Simulation summary

inverse spinel MgFe2O4 (Imma, no. 74)
functional: HSE
remark: the highest of several in any direction
LO(Γ) frequency: 737 cm^-1